DFT results

LDA predicts that the (110) face of Hf4 Rh5 Sc1 in #123 (t_film = 9.2 Å) has a density of states N(E) averaged over approximately EF ± 0.2 eV of 0.607 states/eV per atom. r²SCAN predicts that substitutional oxygen on the sulfur site (OS) in Cd3 S1 Se1 Te1 in #186 (1 in every 6 substituted) has a substitution energy of 0.1 eV. HISS gives PtCu in I41/amd a density of states N(E) averaged over approximately EF ± 0.4 eV of 0.430 states/eV per atom. MACE-MPA-0+D3(BJ) (machine-learned potential) predicts that Br6 Li2 Pt1 in #162 has an isotropic shear modulus μ (Hill approximation) of 5.14 GPa, a Young's modulus E in the Hill approximation of 13.70 GPa, a C11 of 41.27 GPa, a C12 of 11.73 GPa, a C13 of 3.56 GPa and a C33 of 17.35 GPa. r²SCAN+rVV10 gives substitutional niobium on the bismuth site (NbBi) (next to 3 S) in sulphotsumoite (Bi3Te2S) (1 in every 18 substituted) a substitution energy of -0.4 eV. HSE06 predicts that substitutional sulfur on the oxygen site (SO) (6-fold site) in Cs1 Na1 O3 Ti1 in #63 (1 in every 18 substituted) has a cell length a of 5.983 Å, a b of 13.09 Å, a unit-cell parameter c of 5.562 Å, a mean nearest-neighbor distance dNN of the dopant site of 2.281 Å and a relative variation of the volume per atom of 13.77 %. PBEsol gives the (100) surface of RbSnCl3 in P21/m (10.9 Å film) a conduction band minimum below the vacuum level of 2.8 eV. LDA predicts that a (110) thin film of O2 Zr1 (thickness: approx. 7 Å) has an E_vac − E_VBM of 6.1 eV.